Simulation summary

Formula	Space group	System	Theory	Remark	Result
a-SiO2 with 4.1 surface OH sites per nm²	-	band of the N-C stretch of CH3 bonded to N (mixed with the N-C stretch of CH2 bonded to C and N; one mode per cell) at the reacting site after the step O-H* + (O)2Hf(NEtMe)2* → (O)3Hf(NEtMe)* + HNEtMe (earlier: Hf(NEtMe)4 binds at O-H and loses NEtMe as HNEtMe, then the grafted group loses NEtMe as HNEtMe to another O-H), lateral cell size 1.5 nm²	DFT-PBEsol	not checked against measurements; one small patch, and a learned potential made the glass; the product may have lower forms	absolute IR intensity A per cell (E-field perpendicular to the surface) 0.8 km/mol
otherwise H-covered Si(110)	-	reaction SiH2Cl2(g) → SiH2Cl* + Cl* (dissociative adsorption) at two top atoms that face each other across a trough (bare Si and bare Si), 1.25 nm² cell	rev-vdW-DF2//r²SCAN+rVV10	r2SCAN+rVV10 missed its lab check on barriers; a lower path may exist	forward reaction barrier from the adsorbed state 0.17 eV; ETS relative to separated reactants -0.13 eV; reverse barrier 2.22 eV; overall activation energy, largest rise from any state to a later one 0.17 eV
zinc-blende GaP	F-43m	O on P's site next to a vacancy of Ga, charge 0, spin 1, about C3v symmetry, nucleus: Ga with 4 P at 2.36 to 2.39 Å, 2.36 Å from the atom with the most spin, mean of 6 alike	r²SCAN on HSE06 geometries	the isotropic part lacks core polarization; in a test radical the isotropic part was over 25% off the all-electron value	isotropic hyperfine parameter a(⁶⁹Ga) -8.04 MHz; b(⁶⁹Ga) (axial hf term, A∥ = a + 2b) 3.11 MHz
hafnium silicate (HfSiO4)	I4_1/amd, #141	aluminum-hydrogen pair (Al_Si–H_i), charge +1, spin 1/2, about C1 symmetry, nucleus: Si with 4 O at 1.62 to 1.63 Å, 3.43 Å from the atom with the most spin	PBEsol on HSE06 geometries	the isotropic part lacks core polarization	isotropic hyperfine interaction with the ²⁹Si nucleus 3.07 MHz; ²⁹Si anisotropic hyperfine parameter b (with A∥ = a + 2b) -0.20 MHz